DFT results

With DFT (r2SCAN), we obtain for the (100) surface of MnPd10 (C2/m) (13.4 Å film) a ⟨d_NN⟩ of 2.699 Å, a film thickness measured between the outermost atomic centers of 12.65 Å and a separation of the closest pair of atoms of 2.661 Å.
With DFT (r2SCAN), we obtain for the (100) surface plane of tetragonal NbW2Mo4 (I4mm) (4.7 Å film) a ⟨d_NN⟩ of 2.596 Å, a film thickness measured between the outermost atomic centers of 3.094 Å and a separation of the closest pair of atoms of 2.286 Å.
Calculations on the (11-20) surface of Mg2Pd3Sb (P-3m1) (6.8 Å film) with DFT (r2SCAN) yield a ⟨d_NN⟩ of 2.678 Å, a film thickness measured between the outermost atomic centers of 5.023 Å and a separation of the closest pair of atoms of 2.586 Å.
With DFT (r2SCAN), we obtain for the (110) surface plane of tetragonal Mg2Sc3Cu (P4/mmm) (9.2 Å film) a ⟨d_NN⟩ of 2.863 Å, a film thickness measured between the outermost atomic centers of 6.934 Å and a separation of the closest pair of atoms of 2.611 Å.
With r2SCAN+D3(BJ), we obtain for a free-standing 2D crystal of trigonal SbSe2 (P-3m1) (3 layers) a ⟨d_NN⟩ of 2.770 Å, a z_max − z_min of the atomic positions of 15.83 Å and a mean interlayer spacing ⟨d⟩ of 6.252 Å.
Calculations on the (001) surface plane of tetragonal MgTiZn (P4/nmm) (10.3 Å film) with DFT (r2SCAN) yield a ⟨d_NN⟩ of 2.772 Å, a film thickness measured between the outermost atomic centers of 8.205 Å and a separation of the closest pair of atoms of 2.755 Å.
With DFT (r2SCAN), we obtain for the (100) surface of PtGeS (Pca21) (11.7 Å film) a ⟨d_NN⟩ of 2.330 Å, a film thickness measured between the outermost atomic centers of 10.30 Å and a separation of the closest pair of atoms of 2.285 Å.
Calculations on a (001) thin film of YbPdZn (about 8 Å thick, with La for the outermost Yb) with DFT (PBEsol) yield a ⟨d_NN⟩ of 2.682 Å, a z_max − z_min of the atomic positions of 6.884 Å and a distance from a substituted site to the nearest host atom in the film of 2.864 Å.
With hybrid DFT (HSE06), we obtain for the (100) surface plane of monoclinic Ca3Ag2F8 (P2/m) (13.3 Å film) a ⟨d_NN⟩ of 2.272 Å, a film thickness measured between the outermost atomic centers of 11.69 Å and a separation of the closest pair of atoms of 2.240 Å.
Calculations on a sheet of Sb2SeTe2 (P-1) (2 layers) with r2SCAN+D3(BJ) yield a ⟨d_NN⟩ of 2.920 Å, a z_max − z_min of the atomic positions of 17.58 Å and a mean interlayer spacing ⟨d⟩ of 10.18 Å.
With hybrid DFT (HSE06), we obtain for the (100) surface plane of tetragonal Cs2AgAuCl2Br4 (I4/mmm) (11.3 Å film) a ⟨d_NN⟩ of 2.676 Å, a film thickness measured between the outermost atomic centers of 11.30 Å and a separation of the closest pair of atoms of 2.349 Å.
Calculations on the (110) surface plane of tetragonal V5Mo4 (I4/mmm) (12.9 Å film) with DFT (r2SCAN) yield a ⟨d_NN⟩ of 2.591 Å, a film thickness measured between the outermost atomic centers of 10.83 Å and a separation of the closest pair of atoms of 2.562 Å.